Crystal  Space group  System  Method  Result
3R-NbSe₂  -  2D slab, 1 layer  PBE+D3(BJ)  mean NN distance 2.599 Å; thickness d from the bottommost to the topmost atom 3.367 Å; unit-cell parameter a 3.429 Å
Li₂AgGe(110) surface  Fm-3m, #225  8.7 Å film  PBEsol  mean NN distance 2.696 Å; distance between the top and bottom atomic planes of the slab 7.724 Å; shortest interatomic contact 2.647 Å
chalcopyrite AgInSe₂(110) surface  -  6.4 Å film  r²SCAN  mean NN distance 2.558 Å; distance between the top and bottom atomic planes of the slab 5.038 Å; shortest interatomic contact 2.507 Å
CoNiGeSi(010) surface  Pmc2₁, #26  11.5 Å film  LDA  mean NN distance 2.240 Å; distance between the top and bottom atomic planes of the slab 10.31 Å; shortest interatomic contact 2.176 Å
LiSn₂As₂  -  film, in (11-20) orientation,, about 8 Å thick, with Al for the outermost Sn  PBEsol  mean NN distance 2.587 Å; thickness d from the bottommost to the topmost atom 6.421 Å; first-neighbor distance from a substitutional site to the film's host atoms 2.468 Å
ordered W₀.₅Mo₀.₅GeSi(010) surface  Cm, #8  4.9 Å film  PBE  mean NN distance 2.567 Å; distance between the top and bottom atomic planes of the slab 3.639 Å; shortest interatomic contact 2.432 Å
InBi(10-10) surface  P6₃/mmc, #194  10.8 Å film  PBEsol  mean NN distance 3.082 Å; distance between the top and bottom atomic planes of the slab 10.03 Å; shortest interatomic contact 3.047 Å
WMoC(001) surface  P2₁2₁2, #18  12.0 Å film  PBEsol  mean NN distance 2.072 Å; distance between the top and bottom atomic planes of the slab 10.69 Å; shortest interatomic contact 2.023 Å
HfSnO4  P21/m  (010) surface, 3.5 Å film  PBE  mean NN distance 1.995 Å; distance between the top and bottom atomic planes of the slab 2.801 Å; shortest interatomic contact 1.945 Å
ordered Cd₀.₅Hg₀.₅S₀.₅Te₀.₅(11-20) surface  R3m, #160  6.7 Å film  PBE  mean NN distance 2.601 Å; distance between the top and bottom atomic planes of the slab 5.083 Å; shortest interatomic contact 2.491 Å
Ga₃PAs₂(010) surface  Imm2, #44  11.8 Å film  r²SCAN  mean NN distance 2.384 Å; distance between the top and bottom atomic planes of the slab 10.36 Å; shortest interatomic contact 2.332 Å
SrCaSi  Pnma  (001) surface, 4.5 Å film  PBEsol  mean NN distance 2.944 Å; distance between the top and bottom atomic planes of the slab 2.701 Å; shortest interatomic contact 2.895 Å
ω-Zr  P6/mmm  (0001) surface, 5.2 Å film  PBE  mean NN distance 2.893 Å; distance between the top and bottom atomic planes of the slab 2.808 Å; shortest interatomic contact 2.808 Å
Mo₃InTe₃(0001) surface  P6₃/m, #176  11.4 Å film  PBEsol  mean NN distance 2.769 Å; distance between the top and bottom atomic planes of the slab 9.305 Å; shortest interatomic contact 2.460 Å
Ga2Te5  I4/m  (100) surface, 7.9 Å film  r²SCAN  mean NN distance 2.647 Å; distance between the top and bottom atomic planes of the slab 7.158 Å; shortest interatomic contact 2.576 Å
Ti₄CN₃(110) surface  P4/mmm, #123  6.3 Å film  PBEsol  mean NN distance 2.050 Å; distance between the top and bottom atomic planes of the slab 4.409 Å; shortest interatomic contact 1.974 Å
LiSbSe₂(010) surface  Cm, #8  11.2 Å film  LDA  mean NN distance 2.604 Å; distance between the top and bottom atomic planes of the slab 8.431 Å; shortest interatomic contact 2.515 Å
GaAl₂Sb₃(11-20) surface  P3m1, #156  8.7 Å film  r²SCAN  mean NN distance 2.654 Å; distance between the top and bottom atomic planes of the slab 7.139 Å; shortest interatomic contact 2.634 Å
ordered Sn₀.₅Ge₀.₅O₂(010) surface  Cmmm, #65  13.3 Å film  PBE  mean NN distance 1.956 Å; distance between the top and bottom atomic planes of the slab 12.61 Å; shortest interatomic contact 1.867 Å
ordered Hf₀.₅Ti₀.₅O₂(001) surface  C2/m, #12  19.4 Å film  r²SCAN  mean NN distance 1.900 Å; distance between the top and bottom atomic planes of the slab 17.74 Å; shortest interatomic contact 1.791 Å
ordered Mg₀.₅Zn₀.₅O(11-20) surface  P3m1, #156  6.6 Å film  PBE  mean NN distance 1.928 Å; distance between the top and bottom atomic planes of the slab 5.037 Å; shortest interatomic contact 1.889 Å
ScBiSb₂Se₂Te₄  -  2D slab  PBE  mean NN distance 2.934 Å; thickness d from the bottommost to the topmost atom 7.316 Å; unit-cell parameter a 8.432 Å; b lattice parameter 14.61 Å; mean nearest-neighbour (NN) distance of bismuth for a coordination number of 6 3.063 Å; mean nearest-neighbour (NN) distance of scandium for a coordination number of 6 2.916 Å
InGaO₃  -  film, in (100) orientation,, about 13 Å thick (on the ordered crystal's own axes), with Al for the outermost In  PBEsol  mean NN distance 1.880 Å; thickness d from the bottommost to the topmost atom 10.01 Å; first-neighbor distance from a substitutional site to the film's host atoms 1.806 Å
CoAl(11-20) surface  R-3m, #166  6.7 Å film  PBEsol  mean NN distance 2.416 Å; distance between the top and bottom atomic planes of the slab 5.532 Å; shortest interatomic contact 2.335 Å